Simulation summary

## GeO2N (space group Pm)
HSE06 results
computed E_gap: 5.47 eV

## strontium manganese iron oxide (Sr8MnFe7O24) (space group Pm-3m)
r2SCAN+U results
computed E_gap: 0.00 eV

## sodium silver hafnium telluride (Na2Ag2HfTe4) (space group C2/m)
r2SCAN+rVV10 results
computed E_gap: 0.00 eV

## hafnium nitride iodide (space group Pmmn)
HSE06 results
computed E_gap: 2.62 eV